DFT results

We ran r²SCAN on ZrNa2S3 (space group #12) and found that its binding energy of a hydrogen-like donor is 54.64 meV, its orbital radius of a hydrogen-like donor is 8.1 Å and its static permittivity that screens a point charge is 16.5.